Calculated properties

CaBe2As2 (space group P-3m1) was studied in r2SCAN+rVV10, where its ρ equals 3.95 g/cm^3 and its atomization energy per atom equals 3.99 eV per atom.
cubic BaCl2 was studied in r2SCAN+rVV10, where its ρ equals 3.57 g/cm^3, its formation energy ΔEcp relative to the most competing phases equals 15 meV per atom and its atomization energy per atom equals 4.63 eV per atom. In the lab, BaCl2 (Pnma) shows a density of 3.87 g/cm³ and a cohesive energy of 312 kcal/mol.
Within r2SCAN, Zr2Ni3Pt3 (space group P-6m2) is found to have a ρ of 13.25 g/cm^3, a formation energy ΔEcp relative to the most competing phases of 36 meV per atom, an atomization energy per atom of 6.07 eV per atom and a density of states at the Fermi level of 0.19 per eV per atom.
Within r2SCAN+rVV10, ScInSe2 (space group R-3m) is found to have a ρ of 5.27 g/cm^3, a formation energy ΔEcp relative to the most competing phases of 36 meV per atom and an atomization energy per atom of 4.43 eV per atom.
LuRh2Sn (space group I4/mmm) was studied in r2SCAN, where its ρ equals 11.95 g/cm^3, its atomization energy per atom equals 5.50 eV per atom and its density of states at the Fermi level equals 0.309 per eV per atom.
half-Heusler TiRhSb (space group F-43m) was studied in r2SCAN, where its ρ equals 7.96 g/cm^3, its formation energy ΔEcp relative to the most competing phases equals -278 meV per atom and its atomization energy per atom equals 5.16 eV per atom.
NbS2I2 (space group P-1) was studied in r2SCAN+rVV10, where its ρ equals 4.73 g/cm^3 and its atomization energy per atom equals 3.95 eV per atom.
Within r2SCAN, Mg3Ti5C2O4 (space group R3m) is found to have a ρ of 4.34 g/cm^3, an atomization energy per atom of 5.92 eV per atom and a density of states at the Fermi level of 0.205 per eV per atom.
Zr6MnTe2 (space group P-62m) was studied in r2SCAN+rVV10, where its ρ equals 7.39 g/cm^3, its formation energy ΔEcp relative to the most competing phases equals -11 meV per atom, its atomization energy per atom equals 5.50 eV per atom and its density of states at the Fermi level equals 0.58 per eV per atom.
Within r2SCAN, KIrSnH6 (space group R3m) is found to have a ρ of 4.88 g/cm^3 and an atomization energy per atom of 2.98 eV per atom.
Within r2SCAN, Na4LiAgBi2 (space group P-6m2) is found to have a ρ of 4.79 g/cm^3, a formation energy ΔEcp relative to the most competing phases of 14 meV per atom, an atomization energy per atom of 2.11 eV per atom and a density of states at the Fermi level of 0.01 per eV per atom.
Within r2SCAN, LiReO4·H2O (space group P-1) is found to have a ρ of 4.24 g/cm^3, a formation energy ΔEcp relative to the most competing phases of 15 meV per atom and an atomization energy per atom of 4.78 eV per atom.
LaBiOS2 (space group P4/nmm) was studied in r2SCAN+rVV10, where its ρ equals 6.26 g/cm^3, its formation energy ΔEcp relative to the most competing phases equals -5 meV per atom and its atomization energy per atom equals 5.14 eV per atom.
Within r2SCAN, Sc3FeC4 (space group Immm) is found to have a ρ of 4.42 g/cm^3, an atomization energy per atom of 6.40 eV per atom and a density of states at the Fermi level of 0.252 per eV per atom.
Within r2SCAN+rVV10, Ni2HfTe2 (space group P-3m1) is found to have a ρ of 8.49 g/cm^3, a formation energy ΔEcp relative to the most competing phases of 95 meV per atom, an atomization energy per atom of 4.80 eV per atom and a density of states at the Fermi level of 0.18 per eV per atom.
RuGe (space group Pm-3m) was studied in r2SCAN, where its ρ equals 10.58 g/cm^3, its formation energy ΔEcp relative to the most competing phases equals 59 meV per atom, its atomization energy per atom equals 5.29 eV per atom and its density of states at the Fermi level equals 0.20 per eV per atom.
LiMgPtGe (space group F-43m) was studied in r2SCAN, where its ρ equals 8.35 g/cm^3, its formation energy ΔEcp relative to the most competing phases equals -9 meV per atom, its atomization energy per atom equals 3.86 eV per atom and its density of states at the Fermi level equals 0.28 per eV per atom.
Cs2PtI6 (space group I4/mmm) was studied in r2SCAN+rVV10, where its ρ equals 5.65 g/cm^3, its formation energy ΔEcp relative to the most competing phases equals 56 meV per atom and its atomization energy per atom equals 2.74 eV per atom.
Within r2SCAN, Y3Mg3Pt4Au2 (space group P-3m1) is found to have a ρ of 10.86 g/cm^3, a formation energy ΔEcp relative to the most competing phases of 63 meV per atom, an atomization energy per atom of 4.89 eV per atom and a density of states at the Fermi level of 0.52 per eV per atom.
Sr6GaGe (space group Pmm2) was studied in r2SCAN, where its ρ equals 3.12 g/cm^3, its formation energy ΔEcp relative to the most competing phases equals 147 meV per atom and its density of states at the Fermi level equals 0.90 per eV per atom.
Within r2SCAN, Lu2O2S (space group P-3m1) is found to have a ρ of 8.95 g/cm^3, a formation energy ΔEcp relative to the most competing phases of -96 meV per atom and an atomization energy per atom of 6.92 eV per atom. When it is measured, the density is 8.9 g/cm³.
AgBi3O4Cl2 (space group Amm2) was studied in r2SCAN, where its ρ equals 7.84 g/cm^3, its formation energy ΔEcp relative to the most competing phases equals 7 meV per atom and its atomization energy per atom equals 3.58 eV per atom.
La3AgGeO7 (space group P6_3) was studied in r2SCAN, where its ρ equals 6.70 g/cm^3 and its atomization energy per atom equals 5.98 eV per atom.
Within r2SCAN, V2B3 (space group Cmcm) is found to have a ρ of 5.42 g/cm^3, a formation energy ΔEcp relative to the most competing phases of -3 meV per atom, an atomization energy per atom of 6.43 eV per atom and a density of states at the Fermi level of 0.39 per eV per atom.
Pd2SCl2 (space group I4_1/amd) was studied in r2SCAN+rVV10, where its ρ equals 3.71 g/cm^3, its formation energy ΔEcp relative to the most competing phases equals 94 meV per atom and its atomization energy per atom equals 3.44 eV per atom.
MgNiF4 (space group Cmmm) was studied in r2SCAN, where its ρ equals 4.01 g/cm^3, its formation energy ΔEcp relative to the most competing phases equals 5 meV per atom and its atomization energy per atom equals 4.69 eV per atom.
Sr2BiNbO6 (space group R3) was studied in r2SCAN, where its ρ equals 6.08 g/cm^3 and its atomization energy per atom equals 5.62 eV per atom.
Within r2SCAN, TlScO2 (space group R-3m) is found to have a ρ of 8.01 g/cm^3, a formation energy ΔEcp relative to the most competing phases of 106 meV per atom and an atomization energy per atom of 5.50 eV per atom.
LiCdInS2 (space group R3m) was studied in r2SCAN, where its ρ equals 4.47 g/cm^3.
Ba(IO3)2 (space group R3) was studied in optB86b-vdW, where its ρ equals 4.73 g/cm^3 and its formation energy ΔEcp relative to the most competing phases equals 98 meV per atom. Experiment gives Ba(IO3)2 (C2/c) a density of 5.23 g/cm³ (293 K).
Within r2SCAN, AgAlH4 (space group I-4) is found to have a ρ of 2.83 g/cm^3, a formation energy ΔEcp relative to the most competing phases of 158 meV per atom and an atomization energy per atom of 2.52 eV per atom.
TbHg3 (space group P6_3/mmc) was studied in r2SCAN, where its ρ equals 13.52 g/cm^3, its formation energy ΔEcp relative to the most competing phases equals -45 meV per atom and its density of states at the Fermi level equals 0.50 per eV per atom.